formula; symmetry; case; method; surface formation energy [J m⁻²]
K2ZnSe2(130) surface; Ibam, #72; -; r2SCAN+rVV10; 0.35
La2HgO2Te2(114) surface; P4_2/nmc, #137; -; r2SCAN; 0.56
MgIn2S4; I-42m; (114) surface; r2SCAN; 0.61
RbRh2HgSn5(001) surface; I4/mcm, #140; -; r2SCAN; 0.24